amorphous InGaZnO4 of low density (5.24 g/cm³), O atom (bonded to 2 In, 1 Ga and 1 Zn; 3.32 Å from the defect) at interstitial H (charge -1; as a hydroxyl; nearest metals Ga at 2.5 Å, In at 2.6 Å, In at 2.8 Å, In at 2.8 Å and In at 3.1 Å) by HSE06 on r²SCAN geometries (remark: such values missed their lab check; a learned potential made the glass; metals trap two of the electrons, and in HSE06 such forms are almost never as stable as charge +1) => ¹⁷O quadrupolar coupling constant C_Q 4.55 MHz